4H-carborundum (P63mc), Mo-for-Si substitution, k configuration on the Si sublattice, M(q = 0) = 2 μ_B, M(q = -1) = 3 μ_B by r2SCAN (remark: the spin is unsure; one charge would lose its carrier to a band; such barriers missed their lab check, and real ones can be far lower) => classical electron-capture energy barrier from the crossing of the configuration-coordinate curves, initial charge 0 0.12 eV, non-radiative electron-capture barrier by Marcus theory, starting from charge state 0 0.12 eV